[r2SCAN+U] (001)-oriented CrLiO6Te2 surface (P21): γ_surf = 0.83 J/m^2
[r²SCAN] (001)-oriented AsCuGa2Se2 surface (I-4m2): γ_surf = 0.35 J/m^2
[r²SCAN] (120)-oriented NiRh2Y3 surface (Pnma), spin-restricted: γ_surf = 1.30 J/m^2
[r²SCAN] Ba3Ga3N5 (P-1), (10-1) surface: γ_surf = 0.54 J/m^2
[r²SCAN] (111)-oriented B12Th surface (Fm-3m): γ_surf = 2.83 J/m^2
[r²SCAN] (110)-oriented MoSb3Ti surface (P-4c2): γ_surf = 1.03 J/m^2
[r²SCAN] (01-12)-oriented BeHfN2 surface (R-3m): γ_surf = 1.09 J/m^2
[r²SCAN] (110)-oriented B4C2Ni4ScZr surface (P4mm), spin-restricted: γ_surf = 2.03 J/m^2
[r²SCAN] (100)-oriented Mg6O8Si surface (Fm-3m): γ_surf = 1.04 J/m^2
[r²SCAN] (10-14)-oriented O13Sn3Ta4 surface (R3m): γ_surf = 0.98 J/m^2
[r²SCAN] (110)-oriented chalcopyrite-type BeP2Si surface: γ_surf = 1.21 J/m^2
[r²SCAN] (01-18)-oriented MgO3Ti4 surface (R-3m): γ_surf = 1.72 J/m^2
[r²SCAN] (30-32)-oriented PdPtSi surface (P-62m): γ_surf = 1.58 J/m^2
[r²SCAN] (01-12)-oriented InRu5Sc4 surface (R-3m): γ_surf = 1.78 J/m^2
[r2SCAN+rVV10] (0001)-oriented Sb2Sn surface (P-3m1): γ_surf = 0.49 J/m^2
[r2SCAN+rVV10] WMoSe4 (P-6m2), (10-15) surface (remark: may be polar): γ_surf = 1.10 J/m^2